compound, symmetry, theory, result
FrCaI3, P6_3/mmc, r2SCAN+rVV10, electron mass (in the ab plane) 1.1 m_e; electron mass (along c) 0.46 m_e
C6H14S2Te, P-1, r2SCAN+rVV10, electron mass (at 2° from b) 0.54 m_e; electron mass (at 6° from c) 3.6 m_e; electron mass (at 5° from the normal to the bc plane) 9.0 m_e
CsU2O6, Imma, r2SCAN+U, electron mass (along b) 11 m_e
C18H13ClN2O2, P-1, r2SCAN+rVV10, electron mass (at 12° from [1−1−1]) 1.6 m_e; electron mass (at 10° from [11−1]) 3.1 m_e; electron mass (at 16° from [101]) 5.7 m_e
LuOBr, P4/nmm, r2SCAN+rVV10, electron mass (in the ab plane) 0.40 m_e; electron mass (along c) 1.4 m_e
Rb2CaPbCl6, P2_1/c, r2SCAN+rVV10, electron mass (along b) 0.72 m_e; electron mass (at 9° from a) 1.4 m_e; electron mass (at 9° from the normal to the ab plane) 2.7 m_e
NaMn(SCN)3·3H2O, P-3, r2SCAN+rVV10, electron mass (in the ab plane) 16 m_e; electron mass (along c) 20 m_e
BaGaO(BO3), Pccn, r²SCAN, electron mass (along c) 0.49 m_e; electron mass (along b) 0.53 m_e; electron mass (along a) 0.56 m_e
Ba2YMnS5, Cmc21, r2SCAN+rVV10, electron mass (along c) 2.1 m_e; electron mass (along a) 2.7 m_e; electron mass (along b) 5.9 m_e
CsRbGeO2Se, C2/m, r2SCAN+rVV10, electron mass (at 16° from the normal to the bc plane) 0.30 m_e; electron mass (along b) 0.49 m_e; electron mass (at 16° from c) 0.50 m_e
Sr2MgBr6, P2_1/c, r2SCAN+rVV10, electron mass (along b) 0.30 m_e; electron mass (at 15° from [10−1]) 0.31 m_e; electron mass (at 20° from [101]) 0.33 m_e
C8H2Ag5N5O9, P-1, r2SCAN+rVV10, electron mass (at 8° from [01−1]) 0.67 m_e; electron mass (along [011]) 2.5 m_e
Na2Se3, Pnma, r²SCAN, electron mass (along a) 0.20 m_e; electron mass (along c) 0.61 m_e; electron mass (along b) 14 m_e
CsNiGaF6, P312, r2SCAN+U, electron mass (in the ab plane) 22 m_e
CsBa2SnS4Cl, I4/mcm, r2SCAN+rVV10, electron mass (in the ab plane) 0.84 m_e; electron mass (along c) 0.52 m_e
ScGa2Cl5, C2/c, r2SCAN+rVV10, electron mass (along b) 1.2 m_e; electron mass (along c) 1.3 m_e; electron mass (normal to the bc plane) 18 m_e
TbNi(SO4)(OH)3, Pnma, r2SCAN+U, electron mass (along a) 42 m_e
MnScCl6, C2, r2SCAN+U+rVV10, electron mass (at 7° from [101]) 2.3 m_e; electron mass (along b) 3.5 m_e; electron mass (at 7° from [10−1]) 3.7 m_e
C18H32CdN6O8, C2, r2SCAN+rVV10, electron mass (at 2° from c) 3.3 m_e; electron mass (along b) 19 m_e; electron mass (at 2° from the normal to the bc plane) 29 m_e
RbCrUO6(NO3), P2_1/c, r²SCAN, electron mass (along b) 9.5 m_e; electron mass (along c) 9.9 m_e
Ag2ZrF7, C2/c, r²SCAN, electron mass (along a) 1.8 m_e; electron mass (along b) 11 m_e; electron mass (normal to the ab plane) 29 m_e
NaSrP, P-62m, r2SCAN+rVV10, electron mass (in the ab plane) 0.87 m_e; electron mass (along c) 0.16 m_e
AgTaS3, Pnma, r²SCAN, electron mass (along b) 0.57 m_e; electron mass (along c) 24 m_e; electron mass (along a) 33 m_e
MgSnTeO6, P-31c, r²SCAN, electron mass (in the ab plane) 0.33 m_e; electron mass (along c) 0.40 m_e